First-principles data

1. tetragonal TiSn2GeSe8 (P-4): GGA-PBE a 6.133 angstrom, unit cell dimension c 10.25 angstrom
2. trigonal ZnHgSeTe (P3m1), Te-site Sb (SbTe), on 1 of 9 sublattice sites: GGA-PBEsol a 4.252 angstrom, unit cell dimension c 7.202 angstrom, average of the 4 shortest interatomic distances from the doping site 2.665 angstrom, relative change in volume per atom -0.529 %
3. trigonal Ti4BNS2 (P-3m1), N-site O (ON), on 1 of 4 sublattice sites: GGA-PBEsol a 3.203 angstrom, unit cell dimension c 11.08 angstrom, average of the 6 shortest interatomic distances from the doping site 2.160 angstrom, relative change in volume per atom 0.275 %
4. trigonal Mo3WSe2Te6 (P3m1), Se-site S (SSe) (next to 3 W), on 1 of 6 sublattice sites: rev-vdW-DF2 a 3.469 angstrom, unit cell dimension c 27.64 angstrom, average of the 3 shortest interatomic distances from the doping site 2.442 angstrom, relative change in volume per atom -0.421 %
5. monoclinic NiCo2Fe3 (P2/m): GGA-PBE a 3.928 angstrom, lattice constant b 3.001 angstrom, unit cell dimension c 6.195 angstrom, mass density 8.245 g/cm^3, mean distance to the closest neighbouring atom 2.460 angstrom, average bond length from Ni to its 14 closest atoms 2.631 angstrom
6. monoclinic Ti2ZrHfO8 (Pm), O-site N (NO) (site 3 of 8), on 1 of 16 sublattice sites: GGA-PBE a 6.294 angstrom, lattice constant b 3.904 angstrom, unit cell dimension c 9.361 angstrom, average of the 2 shortest interatomic distances from the doping site 1.974 angstrom, relative change in volume per atom 0.895 %
7. rhombohedral Ga2TeSe (R3m), biaxially strained by -0.5% in the ordered crystal's own (0001) plane: PBE+D3(BJ) a 3.919 angstrom, unit cell dimension c 24.39 angstrom
8. chalcopyrite zinc silicon diarsenide (I-42d): GGA-PBEsol a 5.594 angstrom, unit cell dimension c 10.93 angstrom, mass density 4.724 g/cm^3, mean distance to the closest neighbouring atom 2.387 angstrom, average bond length from Zn to its 4 closest atoms 2.438 angstrom; vs measured: a = 5.61, c = 10.88 Å (chalcopyrite, 298 K), density = 4.7 g/cm³ (chalcopyrite)